{"formula": "BaRhAsO6", "sg": "P312", "case": "on the lattice of BaRhSbO6", "xc": "DFT-HSE06", "mean nearest-neighbor separation [angstrom]": 1.981, "mean distance between the arsenic site and the 6 closest atoms [angstrom]": 1.869}
{"formula": "Ca3MgO4", "sg": "Cmmm", "case": "+1.6% uniaxial strain along [001], other dimensions held", "xc": "DFT-r2SCAN", "mean nearest-neighbor separation [angstrom]": 2.303, "shortest center-to-vertex distance in the Ca coordination polyhedron [angstrom]": 2.334, "longest Ca bond length in the first coordination shell [angstrom]": 2.415}
{"formula": "NiAu2In4", "sg": "R-3m", "case": "on the lattice of PdAu2In4", "xc": "DFT-r2SCAN", "mean nearest-neighbor separation [angstrom]": 2.694, "mean distance between the nickel site and the 8 closest atoms [angstrom]": 2.695}
{"formula": "BaCrO3", "sg": "Pm-3m", "case": "on the lattice of BaMoO3", "xc": "DFT-r2SCAN", "mean nearest-neighbor separation [angstrom]": 2.187, "mean distance between the chromium site and the 6 closest atoms [angstrom]": 2.019}
{"formula": "AuMgBi", "sg": "C2/m", "case": "on the lattice of AgMgBi", "xc": "DFT-PBEsol", "mean nearest-neighbor separation [angstrom]": 2.748, "mean distance between the gold site and the 10 closest atoms [angstrom]": 3.129}
{"formula": "SrCaZnAs2", "sg": "Cmc21", "case": "+1.6% biaxial strain in the (100) plane, other dimensions held", "xc": "DFT-HSE06", "mean nearest-neighbor separation [angstrom]": 2.777, "shortest center-to-vertex distance in the As coordination polyhedron [angstrom]": 2.551, "longest As bond length in the first coordination shell [angstrom]": 3.235}
{"formula": "Sr3GeO", "sg": "Imma", "case": "on the lattice of Ba3GeO", "xc": "DFT-r2SCAN", "mean nearest-neighbor separation [angstrom]": 2.842, "mean distance between the strontium site and the 2 closest atoms [angstrom]": 2.727}
{"formula": "ordered Hg0.75Cd0.25S", "sg": "P-43m", "case": "on the lattice of Hg3ZnS4", "xc": "DFT-r2SCAN", "mean nearest-neighbor separation [angstrom]": 2.498, "mean distance between the cadmium site and the 4 closest atoms [angstrom]": 2.490}
{"formula": "TaNiSi", "sg": "F-43m", "case": "+2% biaxial strain in the (001) plane, other dimensions held", "xc": "DFT-r2SCAN", "mean nearest-neighbor separation [angstrom]": 2.470, "shortest center-to-vertex distance in the Ni coordination polyhedron [angstrom]": 2.470, "longest Ni bond length in the first coordination shell [angstrom]": 2.470}
{"formula": "TiSnPtS6", "sg": "P3m1", "case": "on the lattice of HfSnPtS6", "xc": "r²SCAN+D3(BJ)", "mean nearest-neighbor separation [angstrom]": 2.475, "mean distance between the titanium site and the 6 closest atoms [angstrom]": 2.468}
{"formula": "TaMoAs2", "sg": "Imm2", "case": "+2% biaxial strain in the (100) plane, other dimensions held", "xc": "DFT-r2SCAN", "mean nearest-neighbor separation [angstrom]": 2.610, "shortest center-to-vertex distance in the As coordination polyhedron [angstrom]": 2.597, "longest As bond length in the first coordination shell [angstrom]": 2.644}
{"formula": "LaYO3", "sg": "P3m1", "case": "-2.25% biaxial strain in the (0001) plane, other dimensions held", "xc": "DFT-r2SCAN", "mean nearest-neighbor separation [angstrom]": 2.302, "shortest center-to-vertex distance in the O coordination polyhedron [angstrom]": 2.199, "longest O bond length in the first coordination shell [angstrom]": 3.108}
{"formula": "ScHf3Nb2", "sg": "P-62m", "case": "on the lattice of ScHf3Zr2", "xc": "DFT-r2SCAN", "mean nearest-neighbor separation [angstrom]": 3.135, "mean distance between the niobium site and the 12 closest atoms [angstrom]": 3.173}
{"formula": "C2INO", "sg": "P-1", "case": "on the lattice of C2BrNO", "xc": "HSE06+D3", "mean nearest-neighbor separation [angstrom]": 1.359, "I-site bond distance averaged over the first neighbor shell [angstrom]": 2.096}
{"formula": "rhombohedral LaAlO3", "sg": "R-3c", "case": "+2% uniaxial strain along [11-20], other dimensions held", "xc": "DFT-r2SCAN", "mean nearest-neighbor separation [angstrom]": 2.032, "shortest center-to-vertex distance in the O coordination polyhedron [angstrom]": 1.908, "longest O bond length in the first coordination shell [angstrom]": 1.922}
{"formula": "ordered Mg0.25Cd0.75S0.25Te0.75", "sg": "Amm2", "case": "on the lattice of MgZn3STe3", "xc": "DFT-r2SCAN", "mean nearest-neighbor separation [angstrom]": 2.533, "mean distance between the cadmium site and the 4 closest atoms [angstrom]": 2.619}
{"formula": "Pd2GeSb", "sg": "Pmc21", "case": "on the lattice of Rh2GeSb", "xc": "DFT-r2SCAN", "mean nearest-neighbor separation [angstrom]": 2.530, "mean distance between the palladium site and the 10 closest atoms [angstrom]": 2.780}
{"formula": "ordered Mg0.5Cd0.25Zn0.25Te", "sg": "Pmm2", "case": "+3.38% shear strain between [010] and [100]", "xc": "DFT-r2SCAN", "mean nearest-neighbor separation [angstrom]": 2.732, "shortest center-to-vertex distance in the Te coordination polyhedron [angstrom]": 2.662, "longest Te bond length in the first coordination shell [angstrom]": 2.844}
{"formula": "Ti2GaN MAX phase", "case": "on the lattice of Ti2AlN", "xc": "DFT-r2SCAN", "mean nearest-neighbor separation [angstrom]": 2.265, "mean distance between the gallium site and the 12 closest atoms [angstrom]": 2.896}
{"formula": "Sb3AlNAs3", "sg": "Cm", "case": "+3% biaxial strain in the (001) plane, other dimensions held", "xc": "DFT-PBEsol", "mean nearest-neighbor separation [angstrom]": 2.371, "shortest center-to-vertex distance in the Al coordination polyhedron [angstrom]": 1.858, "longest Al bond length in the first coordination shell [angstrom]": 1.858}
{"formula": "Cs5H3F2", "sg": "C2/m", "case": "+2.4% biaxial strain in the (001) plane, other dimensions held", "xc": "DFT-r2SCAN", "mean nearest-neighbor separation [angstrom]": 3.077, "shortest center-to-vertex distance in the Cs coordination polyhedron [angstrom]": 3.035, "longest Cs bond length in the first coordination shell [angstrom]": 3.218}
{"formula": "CaCu2GaSi", "sg": "I4mm", "case": "on the lattice of CaRh2GaSi", "xc": "DFT-r2SCAN", "mean nearest-neighbor separation [angstrom]": 2.557, "mean distance between the copper site and the 4 closest atoms [angstrom]": 2.428}
{"formula": "CsZn4P2As", "sg": "P4/mmm", "case": "on the lattice of CsCd4P2As", "xc": "DFT-r2SCAN", "mean nearest-neighbor separation [angstrom]": 2.735, "mean distance between the zinc site and the 8 closest atoms [angstrom]": 2.882}
{"formula": "ordered Hf0.5Zr0.5S1.5Se0.5", "sg": "Pm", "case": "+2% uniaxial strain along [001], other dimensions held", "xc": "HSE06+D3", "mean nearest-neighbor separation [angstrom]": 2.564, "shortest center-to-vertex distance in the S coordination polyhedron [angstrom]": 2.530, "longest S bond length in the first coordination shell [angstrom]": 2.578}